Calculations on an O atom (bonded to 1 Ga and 2 Zn at 1.83 to 1.94 Å) in low-density amorphous InGaZnO4 (5.53 g/cm³) (defect-free, quenched sample 6) with HSE06 on r2SCAN geometries (remark: such values missed their lab check; a learned potential made the glass) yield an oxygen-17 quadrupolar coupling C_Q of 4.63 MHz.